DFT results

| crystal | system | theory | remark | mean nearest-neighbor distance of Ga [Å] | displacement of Ga from the lattice site [Å] | mean nearest-neighbor distance of the replaced atom in the undoped host [Å] |
|---|---|---|---|---|---|---|
| wurtzite CdSe (P6₃mc) in which 2.78% of the Cd sites hold Ga, a dopant density of 4.9×10²⁰ cm⁻³ | neutral dopant in a periodic supercell, lattice parameters fixed at undoped r2SCAN+rVV10 values, 3m site symmetry | r²SCAN | not checked against measurements | 2.468 | 0.00 | 2.642 |